Calculated properties

At the PET-OMat-S (machine-learned potential) level, neutral V_{Co} (next to 9 Co and 3 Fe) in Co3 Fe1 [R-3m, rhombohedral] (36-atom supercell, Fe-rich conditions) shows an E_form of 1.86 eV.
At the r2SCAN level, neutral V_{N} (next to 1 Hf, 2 Nb and 3 Ti) in Hf1 N8 Nb2 Ti5 [I4/mmm, tetragonal] (32 atoms per supercell) shows an average outward displacement of the defect's nearest neighbors of -0.010 angstrom and a maximum displacement of a host atom from its unrelaxed position of 0.069 angstrom.